DFT results

formula, system, theory, remark, result
CF₄ on the siloxane-terminated α-quartz SiO₂(0001) surface, "coverage 0.70 per nm², intact", r2SCAN+rVV10, -, net Bader charge on the adsorbate -0.01 e; vacuum level shift on adsorption 0.00 eV
adsorbed Al(C₂H₅)Br on the Al-terminated γ-TiAl(110) surface, -, rev-vdW-DF2, -, net Bader charge on the adsorbate -0.58 e; work function change on adsorption (one adsorbate per 1.37 nm²) 0.16 eV; highest harmonic wavenumber of the adsorbate 2982 cm-1
SiH adsorbed on Mo(110) with an F precoverage of 10.7 nm⁻², 1.12 nm² cell, rev-vdW-DF2, "the layer rearranges into a higher form than its reference, and a lower one may exist; the layer has a lower arrangement that the search missed", net Bader charge on the adsorbate -0.21 e; work function change on adsorption 0.28 eV; highest harmonic wavenumber of the adsorbate 2114 cm-1
Al(Me-amd) adsorbed on Ru(0001), "Me-amd: N,N'-dimethylacetamidinate", rev-vdW-DF2, -, net Bader charge on the adsorbate 0.36 e; work function change on adsorption (one adsorbate per 1.02 nm²) -1.27 eV; highest harmonic wavenumber of the adsorbate 3038 cm-1
atomic H adsorbed on Al/Ni-terminated NiAl(110) precovered with 4.3 CN per nm², 0.94 nm² cell, rev-vdW-DF2, the search may have missed a lower arrangement of the layer, net Bader charge on the adsorbate -0.41 e; work function change on adsorption -0.03 eV; highest harmonic wavenumber of the adsorbate 1166 cm-1
SiH2(NEt2)2 adsorbed on a free monolayer of MoS2, "coverage 0.72 per nm², intact", r2SCAN+rVV10, -, net Bader charge on the adsorbate 0.02 e; vacuum level shift on adsorption 0.11 eV
adsorbed O₂ on a hydroxylated rutile SnO₂(110) slab with 4.7 terminal OH and 4.7 bridging OH per square nanometre, "coverage 0.78 per nm², intact", r2SCAN+rVV10, -, net Bader charge on the adsorbate -0.01 e; vacuum level shift on adsorption -0.01 eV; magnitude of the adsorbate's Hirshfeld spin moment 1.98 μB
CH3C(C)CH adsorbed on Al/Sc-terminated Al3Sc(111), -, rev-vdW-DF2, -, net Bader charge on the adsorbate -2.67 e; work function change on adsorption (one adsorbate per 1.16 nm²) -0.32 eV; highest harmonic wavenumber of the adsorbate 3028 cm-1
C₂H₆ adsorbed on a bare MgO(100) slab, "coverage 0.71 per nm², intact", r2SCAN+rVV10, -, net Bader charge on the adsorbate -0.03 e; vacuum level shift on adsorption -0.05 eV
SiMe3(OH) adsorbed on amorphous HfO2 with 6.7 OH per nm², "coverage 0.84 per nm², intact", r2SCAN+rVV10, "one small patch, and a learned potential made the glass", net Bader charge on the adsorbate -0.01 e; vacuum level shift on adsorption -0.33 eV
"1-dimethylamino-2-methyl-2-propanol adsorbed on hydroxylated α-Al2O3(0001), with 15.3 bridging OH per nm²", "coverage 0.73 per nm², intact", r2SCAN+rVV10, -, net Bader charge on the adsorbate -0.01 e; vacuum level shift on adsorption -0.06 eV
"trifluoroacetylacetone (enol) adsorbed on bare Si(100), with buckled dimers (p(2×2))", "coverage 0.85 per nm², intact", r2SCAN+rVV10, -, net Bader charge on the adsorbate -1.56 e; vacuum level shift on adsorption -0.44 eV
atomic Cl adsorbed on Si-terminated MnP-type RhSi(011) (axes b < a < c) precovered with 3.8 (Cp) per nm², 1.58 nm² cell, rev-vdW-DF2, "the layer rearranges into a higher form than its reference, and a lower one may exist; the search may have missed a lower arrangement of the layer", net Bader charge on the adsorbate -0.74 e; work function change on adsorption -0.12 eV; highest harmonic wavenumber of the adsorbate 271 cm-1
SiMe2Cl2 adsorbed on bare anatase TiO2(101), "coverage 0.86 per nm², intact", r2SCAN+rVV10, "at best metastable, as a reacted form is lower in r2SCAN+rVV10", net Bader charge on the adsorbate 0.06 e; vacuum level shift on adsorption -1.02 eV
Al(C2H5)3Cl adsorbed on Al/Co-terminated CoAl(110), -, rev-vdW-DF2, -, net Bader charge on the adsorbate -0.55 e; work function change on adsorption (one adsorbate per 0.91 nm²) -0.68 eV; highest harmonic wavenumber of the adsorbate 2999 cm-1
CH₃CH₂CH₂ on a tetragonal MoSi₂(110) surface terminated by both Mo and Si atoms, -, rev-vdW-DF2, -, net Bader charge on the adsorbate -0.61 e; work function change on adsorption (one adsorbate per 1.25 nm²) -0.38 eV; highest harmonic wavenumber of the adsorbate 3022 cm-1